DFT results

compound & space group & theory & calculated smallest direct gap [eV] \\
\hline
trigonal CsTlZrF$_{6}$ & P312 & SCAN0 & 7.426 \\